DFT results

* P substitution for Ru at the coincidence-lattice interface between RuAl(110) and O-terminated α-quartz SiO₂(0001), 1 solute per 1.26 nm², 10:6 surface unit cell match, twist angle 0°, SiO₂ strain 1.1% and -1%: r²SCAN (remark: not checked against measurements; an idealized interface, with no sites tried inside the SiO2; the partner has distorted; may not be fully relaxed; the host has moments that may be an artifact; the interface was relaxed in a higher electronic state; the conductor would break within itself first; the fracture surfaces are metastable; the bare oxygen-rich face may have a lower form) substitutional-solute segregation energy to the RuAl fracture surface from bulk RuAl (negative for favorable segregation) -3.35 eV